1. YAlSn in I4$_{1}$md: r2SCAN meta-GGA computed band gap E$_{g}$ 0.00 eV
2. TmRuB$_{2}$ in Pnma: r2SCAN meta-GGA (remark: 4f levels left out) computed band gap E$_{g}$ 0.00 eV
3. strontium hexahydroxocuprate(II) in P2$_{1}$/c: HSE06 hybrid DFT computed band gap E$_{g}$ 4.39 eV
4. La$_{2}$Ir$_{3}$Sb$_{4}$ in Pnma: r2SCAN meta-GGA computed band gap E$_{g}$ 0.00 eV